{"formula": "BaGeN2", "sg": "Cmce", "xc": "r2SCAN with spin–orbit coupling", "magnitude of the valence-band spin splitting [meV]": 0.00, "spin-splitting coefficient αVB [eV Å]": 0.00, "spin splitting of the conduction band [meV]": 0.00, "coefficient α of the linear-in-k spin splitting in the conduction band [eV Å]": 0.00}
{"formula": "C12H13N3", "sg": "P-1", "xc": "r2SCAN with spin–orbit coupling", "magnitude of the valence-band spin splitting [meV]": 0.00, "spin-splitting coefficient αVB [eV Å]": 0.00, "spin splitting of the conduction band [meV]": 0.00, "coefficient α of the linear-in-k spin splitting in the conduction band [eV Å]": 0.00}
{"formula": "C14H8AgN5", "sg": "C2/c", "xc": "r2SCAN with spin–orbit coupling", "magnitude of the valence-band spin splitting [meV]": 0.00, "spin-splitting coefficient αVB [eV Å]": 0.00, "spin splitting of the conduction band [meV]": 0.00, "coefficient α of the linear-in-k spin splitting in the conduction band [eV Å]": 0.00}
{"formula": "Sr2ICl3", "sg": "Amm2", "xc": "r2SCAN with spin–orbit coupling", "magnitude of the valence-band spin splitting [meV]": 0.00, "spin splitting of the conduction band [meV]": 0.00}
{"formula": "Rb2Ag2HfSe4", "sg": "C222", "xc": "r2SCAN with spin–orbit coupling", "magnitude of the valence-band spin splitting [meV]": 16, "spin splitting of the conduction band [meV]": 0.00}
{"formula": "Cs2NaCaBr5", "sg": "Cmc2_1", "xc": "r2SCAN with spin–orbit coupling", "magnitude of the valence-band spin splitting [meV]": 0.00, "spin splitting of the conduction band [meV]": 0.00}
{"formula": "C9H7Cl2NO", "sg": "P-1", "xc": "r2SCAN with spin–orbit coupling", "magnitude of the valence-band spin splitting [meV]": 0.00, "spin-splitting coefficient αVB [eV Å]": 0.00, "spin splitting of the conduction band [meV]": 0.00, "coefficient α of the linear-in-k spin splitting in the conduction band [eV Å]": 0.00}
{"formula": "BaSnTeO6", "sg": "P-31c", "xc": "r2SCAN with spin–orbit coupling", "magnitude of the valence-band spin splitting [meV]": 0.00, "spin-splitting coefficient αVB [eV Å]": 0.00, "spin splitting of the conduction band [meV]": 0.00, "coefficient α of the linear-in-k spin splitting in the conduction band [eV Å]": 0.00}